Ta2W3VC6 (space group Cm) / r²SCAN / lattice constant a: 5.898 Å / length of lattice vector b: 5.650 Å / lattice constant c: 7.802 Å / volumetric mass density: 13.48 g/cm^3 / average nearest-neighbor distance: 2.185 Å / angle β between the conventional lattice vectors a and c: 100.9 degrees
vanadium tungsten niobium sulfide VW₂NbS₈ (space group P3m1, trigonal), biaxially strained by +1.5% in the (0001) plane / PBE+D3(BJ) / lattice constant a: 3.235 Å / lattice constant c: 23.74 Å / volumetric mass density: 5.929 g/cm^3 / average nearest-neighbor distance: 2.417 Å / minimum first-shell coordination distance d_min of V: 2.367 Å / distance from V to its farthest first-shell neighbor: 2.372 Å
1T-PtSe2 (space group P-3m1) / PBE+D3(BJ) / lattice constant a: 3.773 Å / lattice constant c: 4.810 Å / volumetric mass density: 9.885 g/cm^3 / average nearest-neighbor distance: 2.526 Å / shortest interatomic distance involving Pt: 2.526 Å [measured: a = 3.728, c = 5.081 Å (Cd(OH)2 type, 293 K, X-ray powder diffraction), density = 9.53 g/cm³]
ErHo2Mn4Sn4 (space group Immm) / GGA-PBE / lattice constant a: 4.463 Å / length of lattice vector b: 7.332 Å / lattice constant c: 14.54 Å
cubic LaAlO₃ (space group Pm3̄m, cubic), +1.6% strain applied along the [111] axis / r²SCAN / lattice constant a: 3.797 Å / volumetric mass density: 6.490 g/cm^3 / average nearest-neighbor distance: 2.052 Å / minimum first-shell coordination distance d_min of Al: 1.898 Å / distance from Al to its farthest first-shell neighbor: 1.898 Å / mean strain normal to the load axis: -0.287 % [measured: unstrained LaAlO3 (E2_1 (perovskite type), Pm-3m): a = 3.79 Å (listed as cubic, diffraction); unstrained LaAlO3 (rhombohedral perovskite, R-3c): density = 6.51 g/cm³]
Mo₃ReS₅Se₃ (space group Cm, monoclinic) / PBE+D3(BJ) / lattice constant a: 25.30 Å / length of lattice vector b: 3.173 Å / lattice constant c: 5.513 Å / volumetric mass density: 6.695 g/cm^3 / average nearest-neighbor distance: 2.424 Å / angle β between the conventional lattice vectors a and c: 102.5 degrees
Eu-Y-Co compound Eu₂YCo (space group Pnma, orthorhombic) / PBE+U / lattice constant a: 7.425 Å / length of lattice vector b: 9.937 Å / lattice constant c: 6.649 Å
hafnium titanium oxide HfTiO₄ (space group P2₁2₁2, orthorhombic), biaxially strained by -2% in the (001) plane / GGA-PBE / lattice constant a: 4.637 Å / length of lattice vector b: 5.012 Å / lattice constant c: 5.798 Å / volumetric mass density: 7.155 g/cm^3 / average nearest-neighbor distance: 1.951 Å / minimum first-shell coordination distance d_min of O: 1.892 Å [measured: unstrained HfTiO4 (Pbcn): density = 7.21 g/cm³]
Co-Ni-Cu-Al compound CoNiCuAl₃ (space group Cmcm, orthorhombic), 6 GPa / r²SCAN / lattice constant a: 4.086 Å / length of lattice vector b: 8.357 Å / lattice constant c: 8.263 Å / volumetric mass density: 6.171 g/cm^3 / average nearest-neighbor distance: 2.409 Å / minimum first-shell coordination distance d_min of Co: 2.388 Å
gallium aluminum phosphide GaAlP₂ (space group R3m, rhombohedral), biaxially strained by +4.5% in the (0001) plane / GGA-PBEsol / lattice constant a: 4.031 Å / lattice constant c: 18.50 Å / volumetric mass density: 3.037 g/cm^3 / average nearest-neighbor distance: 2.368 Å / minimum first-shell coordination distance d_min of Ga: 2.368 Å / distance from Ga to its farthest first-shell neighbor: 2.437 Å
lanthanum scandium aluminum oxide LaScAl₂O₆ (space group R32, rhombohedral) / GGA-PBE / lattice constant a: 5.296 Å / lattice constant c: 13.00 Å / volumetric mass density: 5.267 g/cm^3 / average nearest-neighbor distance: 1.977 Å
Mg2ZnO3 (space group I4/mmm), -0.75% biaxial strain in the (001) plane / GGA-PBEsol / lattice constant a: 2.974 Å / lattice constant c: 12.75 Å / volumetric mass density: 4.771 g/cm^3 / average nearest-neighbor distance: 2.103 Å / minimum first-shell coordination distance d_min of Mg: 2.103 Å / distance from Mg to its farthest first-shell neighbor: 2.118 Å
Ag₄TeO₅ (space group P1̄, triclinic), biaxially strained by -1% in the (010) plane / GGA-PBEsol / lattice constant a: 5.952 Å / length of lattice vector b: 6.261 Å / lattice constant c: 8.353 Å / volumetric mass density: 7.735 g/cm^3 / average nearest-neighbor distance: 2.057 Å / minimum first-shell coordination distance d_min of Ag: 2.076 Å
zinc blende AlN, biaxially strained by +2% in the (111) plane / GGA-PBEsol / lattice constant a: 4.426 Å / volumetric mass density: 3.142 g/cm^3 / average nearest-neighbor distance: 1.900 Å / minimum first-shell coordination distance d_min of N: 1.900 Å / distance from N to its farthest first-shell neighbor: 1.922 Å / strain along the (111) plane normal: -0.724 % [measured: unstrained AlN (wurtzite, P63mc): density = 3.25 g/cm³ (300 K); unstrained AlN (zincblende, F-43m): a = 4.38 Å (metastable polytype)]
SnSi₂Ge₃ (space group Imm2, orthorhombic), biaxially strained by -1.2% in the (001) plane / GGA-PBEsol / lattice constant a: 3.994 Å / length of lattice vector b: 11.97 Å / lattice constant c: 5.779 Å / volumetric mass density: 4.722 g/cm^3 / average nearest-neighbor distance: 2.418 Å / minimum first-shell coordination distance d_min of Sn: 2.586 Å
hafnium titanium carbide HfTiC₂ (space group R3̄m, rhombohedral) / GGA-PBEsol / lattice constant a: 3.164 Å / lattice constant c: 15.42 Å / volumetric mass density: 9.327 g/cm^3 / average nearest-neighbor distance: 2.214 Å